S (P3221) | r2SCAN+rVV10 | smallest sulfur–sulfur separation d_min: 2.06 Å
C₁₃H₉N₃O₆S₄ (P1̄) | r2SCAN+rVV10 shifted to the HSE06 gap | theoretical absorption onset relative to the band gap: 0.02 eV | E_onset (direct absorption, α = 10/μm): 1.03 eV | direct contribution to the absorption coefficient at 589 nm: 0.00 per μm | ideal solar cell efficiency η (thickness L = 0.5 μm, direct absorption): 15.9 %
Rh₅SnGe (P4/mmm) | r2SCAN | average Bader charge of Rh: -0.27 e | average Bader charge of Sn: 0.91 e | average Bader charge of Ge: 0.43 e
La₄ScZn₅ (P4/mmm) | r2SCAN | θ_CW: 46 K
PbMn₂SnO₆ (R3) | HSE06 | theoretical bandgap: 1.57 eV
SrCaLa₂Se₄ (P2/m) | r2SCAN+rVV10 | plasma energy ħω_p: 3.62 eV | root-mean-square Fermi velocity: 5.70 ×10⁵ m/s | ρλ: 22.5 ×10⁻¹⁶ Ω m² | minimum plasma frequency: 3.15 eV | ω_p,max: 3.90 eV | best-axis ρλ: 19.8 ×10⁻¹⁶ Ω m²
calcium chlorite (Ccce) | r2SCAN+rVV10 | theoretical bandgap: 2.84 eV
AgPdF₆ (Cc) | r2SCAN | heat of formation: -1.41 eV atom⁻¹
Cs2MgInSb2 (Ibam), 121Sb Mössbauer spectrum | r2SCAN+rVV10 | Sb Mössbauer shift δ (w.r.t. InSb): 0.41 mm/s | eQV_zz(Sb): -7.04 mm/s | antimony electric field gradient (V_zz): 16.0 ×10²¹ V/m² | asymmetry parameter of the electric field gradient at Sb: 0.88
BaMgAlSn₂ (I4̄m2) | r2SCAN | imaginary part of the dielectric constant due to interband transitions at 3 eV: 17 | imaginary part of the dielectric constant due to interband transitions at 5 eV: 5.7
V₄GeSiC₂ (P6̄m2) | r2SCAN | optical absorption per unit volume of a small spherical particle in water between 400 and 700 nm: 13 μm²/μm³ | optical absorption per unit volume of a small spherical particle in water between 700 and 1350 nm: 4.5 μm²/μm³
ScNi₂B₄ (Immm) | r2SCAN | magnetic moment per atom: 0.03 Bohr magnetons per atom
UC₁₀O₂N₂H₁₀Cl₄ (P1̄) | r2SCAN+rVV10 | heat of formation: -0.61 eV atom⁻¹
Eu₂Ni₄GeSi₃ (P4mm), Mössbauer signal from 151Eu nuclei | r2SCAN | ⟨δ⟩ relative to EuF₃: -6.1 mm/s
Sr₂Ir₂In₃Sn (Cm) | r2SCAN | spectral width of the hyperbolic regime: 0.00 eV | average imaginary part of the interband relative permittivity (800–2500 nm): 29
BaSr₂ (Immm) | r2SCAN | elastic constant C11: 23.2 GPa | elastic constant C12: 8.2 GPa | elastic constant C13: -0.8 GPa | elastic constant C22: 13.9 GPa | elastic constant C23: 9.4 GPa | elastic constant C33: 22.4 GPa